Simulation summary

WC gives a Li dopant on a Mg site (Li_Mg) (site 1 of 2) in MgZn₂O₃ (P3m1) (1 in 6) (remark: doubtful) a total spin magnetic moment of the cell of 0.258 μB and a highest spin moment of any atom of 0.029 μB.
PBEsol predicts that Ga substituting for Si in 3C-SiC (F-43m) (1 in 27) (remark: doubtful: the moment doesn't fit the electron count, so bands are partly filled on this k-mesh) has a total spin magnetic moment of the cell of 0.778 μB and a highest spin moment of any atom of 0.028 μB.
PBE predicts that a N dopant on an O site (N_O) (site 2 of 4) in orthorhombic lanthanum tantalate (1 in 16) has a total spin magnetic moment of the cell of 1 μB and a highest spin moment of any atom of 0.799 μB.
LDA gives a neutral Al vacancy (V_Al) (site 2 of 3) in Al₅InN₆ (P2/m) (24-atom cell) (remark: doubtful) a total spin magnetic moment of the cell of 0.110 μB and a highest spin moment of any atom of 0.024 μB.
PBEsol predicts that a neutral Mg vacancy (V_Mg) in normal spinel magnesium orthostannate (Fd3̄m) (28-atom cell) has a total spin magnetic moment of the cell of 2 μB and a highest spin moment of any atom of 0.298 μB.
PBEsol predicts that a Zn dopant on a Sb site (Zn_Sb) in a sheet of BiSbSeTe₂ (25% Zn) (remark: doubtful: the moment doesn't fit the electron count, so bands are partly filled on this k-mesh) has a total spin magnetic moment of the cell of 0.699 μB and a highest spin moment of any atom of 0.046 μB.
PBEsol predicts that a Ca dopant on a Sc site (Ca_Sc) in ScAlSb₂ (R3m) (1 in 7) (remark: doubtful) has a total spin magnetic moment of the cell of 0.490 μB and a highest spin moment of any atom of 0.069 μB.
LDA gives a Si dopant on a N site (Si_N) (next to 4 In, 1 Sc and 1 Y) in YScInN₃ (I4mm) (1 in 15) a total spin magnetic moment of the cell of 0.990 μB and a highest spin moment of any atom of 0.524 μB.
LDA predicts that a Bi dopant on a Pb site (Bi_Pb) in alpha-lead fluoride (Pnma) (1 in 8) (remark: doubtful) has a total spin magnetic moment of the cell of 0.001 μB and a highest spin moment of any atom of 0.000 μB.
PBEsol gives a neutral Zr vacancy in Ba2ZrSnO6 (Fm-3m) (40-atom cell) (remark: doubtful: the moment doesn't fit the electron count, so bands are partly filled on this k-mesh) a total spin magnetic moment of the cell of 3.336 μB and a highest spin moment of any atom of 0.310 μB.
r2SCAN gives V substituting for W in WS3 (Pm-3m) (1 in 8) (remark: doubtful) a total spin magnetic moment of the cell of 0.999 μB.
rSCAN gives a N dopant on an O site (N_O) in Li₈ZrO₆ (R3̄) (16.7% N) a total spin magnetic moment of the cell of 1 μB and a highest spin moment of any atom of 0.622 μB.
PBE+D4 predicts that an As dopant on a Se site (As_Se) (site 3 of 3) in In₃GaTeSe₃ (P3m1) (8.33% As) (remark: doubtful) has a total spin magnetic moment of the cell of 0.159 μB and a highest spin moment of any atom of 0.034 μB.
vdW-DF-C09 predicts that a N dopant on an O site (N_O) in scheelite-type strontium tungstate (1 in 16) has a total spin magnetic moment of the cell of 1 μB and a highest spin moment of any atom of 0.725 μB.
PBEsol+D3(BJ) predicts that a neutral Cl vacancy (V_Cl) in rocksalt sodium chloride (Fm3̄m) (54-atom cell) has a total spin magnetic moment of the cell of 1 μB and a highest spin moment of any atom of 0.136 μB.
LDA gives C substituting for N in GaAl3N4 (P-43m) (1 in 16) (remark: doubtful) a total spin magnetic moment of the cell of 0.106 μB and a highest spin moment of any atom of 0.016 μB.
r2SCAN predicts that a neutral W interstitial in WO3 (P4/mmm) (under -1% of biaxial strain in the (001) plane, 32-atom cell) (remark: doubtful: the moment doesn't fit the electron count, so bands are partly filled on this k-mesh) has a total spin magnetic moment of the cell of 3.168 μB and a highest spin moment of any atom of 2.433 μB.
revPBE+D3(BJ) predicts that a Bi dopant on a Sn site (Bi_Sn) (site 4 of 4) in Sn₄S₇Se (Pm) (1 in 8) (remark: doubtful: the moment doesn't fit the electron count, so bands are partly filled on this k-mesh) has a total spin magnetic moment of the cell of 0.541 μB and a highest spin moment of any atom of 0.088 μB.
PBEsol gives a neutral Sn vacancy (V_Sn) in SnSi₃C₄ (P4̄3m) (64-atom cell) a total spin magnetic moment of the cell of 2 μB and a highest spin moment of any atom of 0.222 μB.
PBE+D3(BJ) gives a Li dopant on a Zn site (Li_Zn) in Mg₂ZnO₃ (P2/m) (1 in 8) a total spin magnetic moment of the cell of 0.916 μB and a highest spin moment of any atom of 0.065 μB.
PBE gives a neutral H vacancy (V_H) (site 2 of 2) in hexagonal H₄NF (36-atom cell) (remark: doubtful: the cell isn't fully relaxed) a total spin magnetic moment of the cell of 1.001 μB and a highest spin moment of any atom of 0.646 μB.
r²SCAN+D3(BJ) predicts that a C dopant on a N site (C_N) in a sheet of BN (boron nitride) (1 in 16) has a total spin magnetic moment of the cell of 1 μB and a highest spin moment of any atom of 0.234 μB.
PBE gives Al substituting for Sn in CaB2SnO6 (R-3) (1 in 4) a total spin magnetic moment of the cell of 1 μB and a highest spin moment of any atom of 0.070 μB.
vdW-DF2 gives a Mg dopant on a Ga site (Mg_Ga) in InGaSe₂ (P6̄m2) (1 in 8) (remark: doubtful) a total spin magnetic moment of the cell of 0.000 μB and a highest spin moment of any atom of 0.000 μB.